DFT results

r2SCAN+rVV10 run on Si(001)-(2×1):H at +1.5% in-plane strain, neutral Sn atom on Si's site, 2.44 nm² supercell finished: Hirshfeld charge of the Sn atom (in the top atomic layer) = 0.16 e, Hirshfeld charge of the Sn atom (in the second atomic layer) = 0.08 e, Hirshfeld charge of the Sn atom (in the third atomic layer (between the dimer rows)) = 0.09 e, Hirshfeld charge of the Sn atom (in the third atomic layer (under a dimer row)) = 0.08 e, Hirshfeld charge of the Sn atom (in the fourth atomic layer (between the dimer rows)) = 0.09 e, Hirshfeld charge of the Sn atom (in the fourth atomic layer (under a dimer row)) = 0.07 e
r2SCAN+rVV10 run on clean Si(001)-2×1, with its top layer of P, neutral Sn atom on Si's site, 2.36 nm² supercell (remark: includes a rearrangement of the surface) finished: Hirshfeld charge of the Sn atom (in the third atomic layer (under a dimer row)) = 0.05 e